spin-polarized r2SCAN+rVV10 on geometries relaxed without spin run on MFM capacitor at V = 0 (film: Pca21 ZrO2 (001), both electrodes: TiN (111) with Ti termination), 8 cation planes thick, rock-salt TiN strained to fit the film, abrupt single-domain model, polarization counted from cubic fluorite, with 1/2 H added for each outermost cation at its top interface, polarized away from the top interface (remark: the same calculation in HSE06 missed its lab check; a band edge is near the Fermi level in r2SCAN+rVV10, so carriers may spill into the film; electrons in the film probably pin an interface's barrier) finished: conduction-band offset from the electrode Fermi level (P away from the interface) = 0.70 eV, E_C − E_F at the interface that the polarisation points towards = 0.26 eV, p-type Schottky barrier with polarisation pointing away from the interface = 3.73 eV, hole Schottky barrier height with polarization pointing toward the interface = 4.17 eV
r2SCAN+rVV10//rev-vdW-DF2 run on the reaction AlH3(N(CH3)3)* → AlH3* + N(CH3)3* on Ru(0001) precovered with 3.1 Me-amd per nm², 1.59 nm² cell, Me-amd: N,N'-dimethylacetamidinate (remark: the same calculation in rev-vdW-DF2 missed its lab check on clean surfaces' barriers; the barrier may be too high, as the path starts above the reactants' lowest state) finished: energy barrier for the surface reaction from the adsorbed initial state = 0.89 eV, E_TS relative to the gas-phase reactant = -1.99 eV
r2SCAN run on a-In-La-O (In:La = 5:1) containing an H_i defect, charge state q = +1, hydroxyl with r(O–In) = 2.21, 2.30, 2.42 Å and r(H···O) = 2.23 Å to the next O (remark: a learned potential made the glass; this method's wavenumbers just missed their lab check) finished: harmonic O–H bond-stretching wavenumber = 3610 cm⁻¹, d(O–H) = 0.974 Å, Bader charge on H = 0.57 e
PBEsol on HSE06 geometries run on 2H-aluminum nitride, Sb replacing N, charge -1, spin 1/2, about Cs symmetry, nucleus: Al with 4 N at 1.90 to 1.94 Å, 3.24 Å from the atom with the most spin finished: aluminum-27 nuclear quadrupole coupling eQV_zz/h = 4.10 MHz, net unpaired spin inside the atomic Voronoi polyhedron = 0.012 electrons
r2SCAN ΔSCF on r2SCAN+rVV10 geometries run on HfO2(-111) (monoclinic, clean surface), surface Hf atom (bonded to 6 O, and to I of the adsorbate; 1.4 Å below the adsorbate-free surface's top heavy atom; one of 4 alike) beside intact adsorbed HfI4, surface coverage 0.76 nm⁻² (remark: its lab check passed, but had no case like this; less sure for a transition metal in a compound) finished: Hf 4f7/2 chemical shift referenced to the substrate's own Hf 4f7/2 line = -0.16 eV, Hf 4f7/2 XPS shift due to initial-state effects, measured from the substrate's own peak = -0.06 eV, relaxation contribution to the Hf 4f7/2 chemical shift with respect to the substrate peak = -0.10 eV
harmonic transition-state theory on rev-vdW-DF2 run on the reaction Co(CO)3(NO)* → Co(CO)2(NO)* + CO* on Si-terminated CoSi2(111) precovered with 3.6 CO per nm², 1.12 nm² cell (remark: this method missed its lab check on clean surfaces' barriers; may be too fast, as any rise to the separated fragments isn't counted) finished: log10 k_fwd (s⁻¹) at 200 °C = 7.9, log10 k_fwd (s⁻¹) at 300 °C = 8.8, log10 k_fwd (s⁻¹) at 400 °C = 9.4
r2SCAN run on amorphous In-Ga-Zn-O (In:Ga:Zn = 2:1:1), O atom (bonded to 2 In, 1 Ga and 1 Zn; 3.85 Å from the defect) at an O vacancy holding one H (charge +1; as H on metal; the missing O was bonded to 3 In and 1 Zn; nearest metals In at 2.0 Å, Zn at 2.0 Å, In at 2.3 Å, In at 2.4 Å and Ga at 3.2 Å) (remark: such values missed their lab check; a learned potential made the glass) finished: ¹⁷O quadrupole coupling C_Q (eQV_zz/h) = -2.74 MHz, quadrupolar asymmetry = 0.75
HSE06 run on W on Mo's site in a stack of amorphous Al2O3 between Mo(110) electrodes with 6.2 more O per nm², in the electrode's outer plane at interface 1, at a site bonded to 6 Mo + 3 O, 8.9×10¹³ per cm² (remark: one site in one model) finished: Bader effective charge of the W atom (negative = electrons gained) = 0.68 e
r2SCAN run on zirconium disilicide in Cmcm, Hf replacing Zr finished: Bader charge on Hf = 1.48 e, Hf site moment, m(Hf) = 0 μ_B, relaxation volume ΔV_rel = -1.6 Å^3, d_min(Hf-Si) = 2.71 Å
r2SCAN on HSE06 geometries run on bixbyite indium oxide, complex of Mo replacing In and Al replacing In, charge +2, spin 1/2, on the In site with 6 O at a mean 2.18 Å and the In site with 6 O at a mean 2.19 Å, about C1 symmetry, nucleus: In with 6 O at 2.11 to 2.28 Å, 3.38 Å from the atom with the most spin finished: ¹¹⁵In nuclear quadrupole coupling constant = 133 MHz, net unpaired spin inside the atomic Voronoi polyhedron = 0.013 electrons
rev-vdW-DF2 run on (-111) facet of monoclinic ZrO2 hydroxylated to 4.5 bridging OH sites per nm², band of the O-H stretch of hydrogen-bonded OH bonded to two Zr (one mode per cell) at the reacting site before the step O-H* + O-HfCl3* → (O)2HfCl2* + HCl (earlier: HfCl4 binds at O-H and loses Cl as HCl), supercell cross-section 1.3 nm² finished: mean length of the bonds involved in the stretch = 0.981 Å
r2SCAN run on Si-site Ru at the coincidence heterointerface of CoSi2(111) (Si termination) with TaN(0001) (WC prototype, N termination), 1 solute per 0.86 nm², 7:12 surface unit cell match, twist angle 10.9°, TaN strain -2.2% and -2.2% (remark: not checked against measurements; an idealized interface, with no sites tried inside the TaN; a lower structure may exist; the clean interface may be only metastable; the conductor would break within itself first; the fracture surfaces are metastable) finished: free-surface segregation energy (substitutional, bulk CoSi2 reference, solute on the CoSi2 fracture face, negative = binding) = -0.80 eV
harmonic transition-state theory on optB88-vdW//rev-vdW-DF2 run on reaction AlH3(N(CH3)3)* → AlH3* + N(CH3)3* on Al-terminated Al3Ti(110) precovered with 7.1 CH3 per nm², cell cross-section 1.4 nm^2 (remark: the same calculation in rev-vdW-DF2 missed its lab check on clean surfaces' barriers; the layer has a lower arrangement that the search missed; the search may have missed a lower arrangement of the layer; the layer is metastable; may be too fast, as any rise to the separated fragments isn't counted) finished: log10 of the probability of reaction per impinging gas molecule at 300 °C, provided the layer does not block it = -0.1
r2SCAN+rVV10 on rev-vdW-DF2 geometries run on hydroxylated rutile SnO2(110), with 4.7 terminal OH and 4.7 bridging OH per nm², ordered monolayer of the silanetriol C10H7F17O3Si (O-H* + R-Si(OH)3 → O-Si(OH)2R* + H2O, R = 1H,1H,2H,2H-perfluorodecyl), packing density 2.33 molecules/nm², 1 per supercell (remark: not checked against measurements; sensitive to the slab's thickness; the silanes aren't cross-linked) finished: per-molecule reaction energy ΔE_r (from the uncoated surface and gaseous reactant, ΔE_r < 0 favorable) = -1.44 eV
r2SCAN-D4//ωB97X-D3(BJ) run on homogeneous gas-phase silylation step VCl4 + SiH4 → V(SiH3)Cl3 + HCl (remark: not checked against measurements) finished: ΔH_r(T = 298 K) = 125.4 kJ mol⁻¹
HSE06 run on β-gallium oxide in C2/m, complex of Zn replacing Ga and S replacing O, charge 0, spin 1/2, on the Ga site with 4 O at a mean 1.84 Å and the O site with 3 Ga at a mean 1.91 Å, about Cs symmetry, nucleus: O with 3 Ga at 1.84 to 1.95 Å, 2.89 Å from the atom with the most spin, mean of 2 alike (remark: this charge is never the stable one) finished: p-projected spin magnetization within the atom's PAW sphere = 0.035 electrons